Computed values

DFT (r2SCAN) run on Sn12As2P7 in P-3m1 finished: E_form = 0.0 eV per atom
r²SCAN+rVV10 run on AgPbOBr in P4/nmm finished: electron density-of-states effective mass = 0.28 m_e, lightest principal electron mass = 0.28 m_e, maximum directional electron effective mass = 0.32 m_e, vertical energy gap from the conduction band edge to the next band up = 1.04 eV, hole density-of-states effective mass = 3.40 m_e, minimum eigenvalue of the hole effective-mass tensor = 0.64 m_e